crystal	space group	case	theory	remark	result
product complex for the gas-phase abstraction reaction ReF<sub>6</sub> + CH<sub>3</sub> → ReF<sub>5</sub> + CH<sub>3</sub>F	-	spin multiplicity 3	r²SCAN-D4//ωB97X-D3(BJ) (ωB97X-V for some structures)	not checked against measurements; strong spin-orbit coupling is left out	relative enthalpy at 298 K (vs. separated reactants) -104.6 kJ mol⁻¹
excess Co atom in non-crystalline GeO<sub>2</sub>	-	averaged over cells with only the lowest-energy site of each counted	HSE06 on r²SCAN geometries	not checked against measurements; a learned potential made the glass	(2+/0) level relative to the valence band maximum 3.16 eV
monoclinic hafnium dioxide	P2<sub>1</sub>/c	Y–Cu defect pair (Y<sub>Hf</sub>–Cu<sub>i</sub>), charge -1, spin 1/2, about C1 symmetry, nucleus: Cu with 3 O at 1.94 to 2.19 Å and 4 Hf at 2.57 to 2.75 Å, part of the defect and with the most spin	HSE06	this charge is never the stable one	Voronoi atomic spin population ρ 0.264 electrons; s-projected spin magnetization within the atom's PAW sphere 0.076 electrons; PAW-sphere p spin population of the atom 0.030 electrons; d-projected spin magnetization within the atom's PAW sphere 0.017 electrons
a Ge dangling bond (backed by two Ge and one Si) near the interface of SiO2 on relaxed Si0.25Ge0.75(001)	-	0.5 Å into the Si0.25Ge0.75 from interface 2, total charge 0, reaction: Ge• + H2O → Ge-OH + H	r²SCAN + transition-state theory with a kT/h prefactor	one path at one site in one model; the bonds that change differ from those named; the released atom ends up bonded, not free; may include a change elsewhere in the stack; not checked against measurements	base-10 logarithm of the reverse rate constant (s⁻¹) including zero-point energy at 125 °C 4.1
thermal atomic layer deposition of Mo on Mo(111) using bis(ethylbenzene)molybdenum(0), then O<sub>2</sub>, then H<sub>2</sub>	-	doses: 10 Pa for 2 s then 100 Pa for 10 s then 100 Pa for 10 s, with 5 s purges, PhEt: ethylbenzene	a mean-field microkinetic model on optB88-vdW//rev-vdW-DF2 (worse than guessing on published processes)	this model missed its lab check; the precursor already loosens a ligand as it lands; the model has no sink for the precursor's carbon, so any that stays limits growth; saturation is unsure, as dense layers rebuild the surface; unlimited, CVD-like growth from an endless supply of gas, with solid MoC favoured	net growth per cycle (GPC) of Mo at 400 °C 33 atoms/nm²
Cl diffusion along the Σ17 (410)[001] symmetric tilt grain boundary in fcc Cu	-	-	PBEsol	the same calculation in r2SCAN missed its lab check; may depend on the cell's width	Cl interstitial(cy) migration barrier along [001] 0.76 eV
amorphous InGaZnO_x (In/Ga/Zn molar ratio 2/3/1)	-	O atom (bonded to 1 In and 2 Ga at 1.86 to 2.12 Å), quenched structure 8, no defects	HSE06 on r²SCAN geometries	such values missed their lab check; a learned potential made the glass	¹⁷O quadrupole coupling constant (C_Q) 6.04 MHz
cubic rhodium aluminide (RhAl)	Pm-3m	vacancy-mediated migration of Co, Rh-site substitutional–vacancy pair, vacancy also on the Rh site	optB86b-vdW on r²SCAN geometries	-	Co magnetic moment at the saddle point 0 μ_B
gaseous SiH2ClI	-	name: chloroiodosilane	binary-encounter-Bethe (BEB) theory on G0W0 levels//ωB97X-D3(BJ)	not checked against measurements	total ionisation cross section σ<sub>ion</sub> for 100 eV electrons 11.6 Å²; total ionisation cross section σ<sub>ion</sub> for 200 eV electrons 8.59 Å²; total ionisation cross section σ<sub>ion</sub> for 500 eV electrons 4.75 Å²; total ionisation cross section σ<sub>ion</sub> for 1000 eV electrons 2.81 Å²
initially bare GaN(10-10), after adsorbing 8.1 F per nm²	-	reaction HF(g) → F(surface) + 1/2 H2(g), 0.99 nm² cell	r²SCAN+rVV10	not checked against measurements; a rebuilt layer, which a real surface needn't reach	average reaction energy from zero to this coverage -0.77 eV
cubic niobium metal (Nb)	Im-3m	shear plane (110), shear direction [1-10], remaining stresses zero	r2SCAN	past the first instability in r2SCAN	lowest Christoffel eigenvalue ρv² over all propagation directions at 7% shear strain -2.6 GPa; lowest Christoffel eigenvalue ρv² over all propagation directions at 14% shear strain -6.2 GPa; lowest Christoffel eigenvalue ρv² over all propagation directions at 19.2% shear strain -5.6 GPa
bare α-quartz SiO2(0001), closed by siloxane bridges	-	etch step (*O)2SiF2 + H2O(g) → (*O)SiF2(OH) + *OH (H2O breaking the Si-O back bond; once the site has reacted with 2 HF), 1.44 nm² cell	transition-state theory on r²SCAN+rVV10	this method missed its lab check on barriers	common logarithm of the reaction frequency per free site in s⁻¹ at 25 °C, gas supplied at 1 Torr -8.9; common logarithm of the reaction frequency per free site in s⁻¹ at 250 °C, gas supplied at 1 Torr -4.6; common logarithm of the reaction frequency per free site in s⁻¹ at 600 °C, gas supplied at 1 Torr -2.1; log10 k<sub>ads</sub>→TS (s⁻¹) at 25 °C, adsorbed state as reactant -4.7; log10 k<sub>ads</sub>→TS (s⁻¹) at 250 °C, adsorbed state as reactant 1.7; log10 k<sub>ads</sub>→TS (s⁻¹) at 600 °C, adsorbed state as reactant 5.0
the aqueous oxidation of the Ge-Si bond of GeH2(OH)-SiH3 (a cluster model of SiGe) by H2SO5	-	3 further explicit waters, etchant at 1 mol/L, its parts already together, an alternative to the lowest path found, one-step oxidation	PBE0-D3(BJ)/SMD//B3LYP-D4	this method missed its lab check; ωB97M-V's barriers for Ge and SiGe are far above those from measured etch rates	Gibbs free energy barrier at 25 °C (largest rise from the reactants or any preceding minimum) 79.8 kJ mol⁻¹
gas-phase ligand exchange between MoI<sub>4</sub> and SiCl<sub>4</sub> to form MoClI<sub>3</sub> and SiCl<sub>3</sub>I	-	-	ωB97M-V//ωB97X-D3(BJ)	not checked against measurements	enthalpy of reaction at 298 K 25.5 kJ mol⁻¹; reaction free energy ΔG at 100 °C and 1 bar 14.3 kJ mol⁻¹; reaction free energy ΔG at 200 °C and 1 bar 11.2 kJ mol⁻¹; reaction free energy ΔG at 300 °C and 1 bar 8.2 kJ mol⁻¹; reaction free energy ΔG at 400 °C and 1 bar 5.1 kJ mol⁻¹
gaseous ZrCl3I	-	name: trichloroiodozirconium	binary-encounter-Bethe (BEB) theory on G0W0 levels//ωB97X-D3(BJ)	not checked against measurements	total ionisation cross section σ<sub>ion</sub> for 100 eV electrons 18.3 Å²; total ionisation cross section σ<sub>ion</sub> for 200 eV electrons 13.9 Å²; total ionisation cross section σ<sub>ion</sub> for 500 eV electrons 7.87 Å²; total ionisation cross section σ<sub>ion</sub> for 1000 eV electrons 4.70 Å²
gas-phase ion-pair formation e⁻ + Cr(CO)5(NCMe) → Cr(CO)4(NCMe)⁻ (rearranged) + CO⁺ + e⁻	-	NCMe: acetonitrile	PBE0-D3(BJ)//ωB97X-D3(BJ)	not checked against measurements	thermochemical threshold E<sub>th</sub>(0 K) 14.23 eV
rhombohedral lead zirconate titanate 50/50 (Pb<sub>2</sub>ZrTiO<sub>6</sub>)	R3m	Ni replacing Zr (Ni<sub>Zr</sub>)	r²SCAN with HSE06 band edges	such peaks were too low in GaN; this method missed its lab check on levels	peak photon energy emitted if electron capture by the 0 charge state is radiative 1.65 eV
gaseous Ni(SiHCl2)(tmeda)Cl	-	tmeda: tetramethylethylenediamine	PBE0-D3(BJ)//ωB97X-D3(BJ)	-	ΔE<sub>ST</sub> (triplet minus singlet) 5.2 kJ mol⁻¹
elementary step CH<sub>3</sub>CH(CH<sub>3</sub>)NH<sub>2</sub>* → CH<sub>3</sub>CH(CH<sub>3</sub>)NH* + H* on the Al/Cu-terminated θ-CuAl<sub>2</sub>(101) surface	-	-	r²SCAN+rVV10//rev-vdW-DF2	the same calculation in rev-vdW-DF2 missed its lab check	transition-state energy relative to the adsorbed reactant 1.16 eV; TS energy vs. gas-phase reactant -0.20 eV
Ce_Zn-doped MgZnO<sub>2</sub> (Pmc21) at 6.25% site fraction, 1.3×10²¹ Ce/cm³	-	chemically ordered alloy, periodic neutral impurities, r2SCAN lattice of the undoped host	r2SCAN	not checked against measurements; dopant states pin the Fermi level, so the carrier count is an estimate	Δ(E<sub>F</sub> − E<sub>CBM</sub>) on switching on spin-orbit coupling for the pristine host in the rigid-band approximation (RBA) at the same n-type carrier density 0.000 eV
hydroxylated α-Al<sub>2</sub>O<sub>3</sub>(0001) surface with 15.3 bridging OH groups per nm²	-	band of the O-H stretch of hydrogen-bonded OH bonded to two Al (one mode per cell) at the reacting site before the step Ru(dmbd)(CO)3 → Ru(dmbd)(CO)2* + CO (dmbd = 2,3-dimethylbutadiene), in-plane cell area of 1.4 nm²	r²SCAN+rVV10	such values missed their lab check in r2SCAN+rVV10	ω<sub>harm</sub> 3584 1/cm; harmonic frequency with H replaced by D 2609 1/cm
interstitial O near the interfaces of the Si(001)/SiO<sub>2</sub>/Hf<sub>0.5</sub>Zr<sub>0.5</sub>O<sub>2</sub> stack	-	1.9 Å into the amorphous Hf0.5Zr0.5O2 from interface 2, the first interface of SiO2 with Hf0.5Zr0.5O2, bonded to 2 Hf + 1 O at charge 0, bonded to 2 Hf + 1 Zr at charge -2, Fermi level at the VBM of Si, against O2 molecules	r2SCAN	one site in one model; not checked against measurements	E^f (q = 0) 0.37 eV; E^f (q = -2) -3.11 eV
hexagonal lanthanum(III) oxide	-	Sr replacing La (Sr<sub>La</sub>), N↑ − N↓ equivalent to 2 μB at q = +1 and 1 μB at q = 0	DD-r²SCAN	the same atoms are lower as another defect; such values missed their lab check	ħω_eff, charge state q = +1, along the +1/0 configuration coordinate 21 meV; Franck–Condon shift d<sub>FC</sub> in charge state 0, from the geometry of charge state +1 1.14 eV; Huang-Rhys parameter for charge state 0, from the relaxed geometry of charge state +1 43; ħω_eff, charge state q = 0, along the +1/0 configuration coordinate 22 meV; PL FWHM (0 K, electron capture, initial charge +1) 0.46 eV
clean (010) facet of α-MoO<sub>3</sub>	-	ligand transfer O* + POCl3 → O-POCl2* + Cl*, which hands Cl to a top Mo atom (originally bonded to 6 O), surface area of 1.29 nm² per cell	r²SCAN+rVV10	not checked against measurements; the slab may be too thin	barrier height measured from the adsorbed state 2.15 eV; E<sub>TS</sub> relative to the separated reactants 1.62 eV; reverse barrier 1.44 eV; overall barrier (largest rise from any state to a later one) 2.15 eV